DFT results

fcc Cu symmetric tilt Σ5 (310)/[001] GB with Te solute, solute swapped for a Cu atom 1.1 Å from the plane of the boundary, one per 0.81 nm² of boundary area | r2SCAN (remark: this method missed its lab check) | solute binding energy relative to a substitutional site in bulk Cu, negative if bound -0.90 eV
Ni impurity at the coincidence-matched Cu(111)/Ta(110) (bcc) heterointerface, one impurity atom per 0.78 nm², near-coincidence match of 14:10 surface cells, in-plane rotation 10.2°, misfit accommodated by straining the tantalum 3.1% and -2.7% | RPBE (remark: not checked against measurements; an idealized interface, with no sites tried inside the Ta) | solute binding energy at the most stable site relative to a substitutional site in bulk Cu, negative if bound -0.27 eV
Ti at the coincidence interface of Cu(111) with N-terminated WC-type TaN(0001), one solute atom per 0.66 nm², matched at 4:3 surface cells, rotated by 30°, TaN strained by -0.6% and -0.6% | RPBE (remark: not checked against measurements; an idealized interface, with no sites tried inside the TaN; the two sides sheared, so it depends on the coverage) | solute binding energy at the most stable site relative to a substitutional site in bulk Cu, negative if bound -3.06 eV
Zr at the coincidence interface of Cu(111) with Si-terminated 3C-SiC(111), one solute atom per 0.72 nm², matched at 13:9 surface cells, rotated by 13.9°, SiC strained by -1.4% and -1.4% | RPBE (remark: not checked against measurements; an idealized interface, with no sites tried inside the SiC) | solute binding energy at the most stable site relative to a substitutional site in bulk Cu, negative if bound -1.04 eV
Ru-segregated Cu(111)/wz-AlN(000-1) coincidence interface, N-terminated, solute replacing Cu, d = 3.0 Å from the interface plane, solute density 1/0.72 nm⁻², coincidence cell 13:9, twist 13.9°, ε(AlN) = -2.2%, -2.2% | r2SCAN (remark: not checked against measurements; an idealized interface, with no sites tried inside the AlN) | solute binding energy relative to a substitutional site in bulk Cu, negative if bound 0.06 eV
Pt at the Cu(111)/β-Si3N4(0001) coincidence interface, solute replacing the most open Cu atom, one per 0.50 nm², 9:1 surface-cell coincidence, 0° rotation, strain on Si3N4 -0.3% and -0.3% | r2SCAN (remark: not checked against measurements; an idealized interface, with no sites tried inside the Si3N4) | solute binding energy relative to a substitutional site in bulk Cu, negative if bound 0.07 eV
Ni at the Cu(111)/TiN(111) coincidence interface with N-terminated TiN, solute replacing Cu, d = 0.8 Å from the interface plane, solute density 1/0.66 nm⁻², coincidence cell 4:3, twist 30°, ε(TiN) = -2.4%, -2.4% | r2SCAN (remark: not checked against measurements; an idealized interface, with no sites tried inside the TiN) | solute binding energy relative to a substitutional site in bulk Cu, negative if bound -0.07 eV
Zn at the coincidence interface of Cu(111) with Ru(0001), substituting on the most open Cu site, one solute atom per 0.72 nm², matched at 13:12 surface cells, rotated by 16.1°, Ru strained by -2.7% and -2.7% | r2SCAN (remark: not checked against measurements; an idealized interface, with no sites tried inside the Ru) | solute binding energy relative to a substitutional site in bulk Cu, negative if bound -0.08 eV
Sn at the Cu(111)/α-Al2O3(0001) coincidence interface with Al-terminated α-Al2O3, 1 solute per 0.72 nm², 13:4 surface unit cell match, twist angle 13.9°, Al2O3 strain -4.2% and -4.2% | PBEsol (remark: not checked against measurements; an idealized interface, with no sites tried inside the Al2O3; the cell's two interfaces act on each other across the thin layer) | solute binding energy at the most stable site relative to a substitutional site in bulk Cu, negative if bound -0.75 eV